Calculated properties

According to PBEsol, Ge₂N₄Si(010) surface [P2₁/m] (7.6 Å thick layer) has an electron affinity of 4.90 eV.